Calculated properties

* defect chalcopyrite cadmium gallium telluride: r2SCAN+rVV10 calculated bandgap 1.42 eV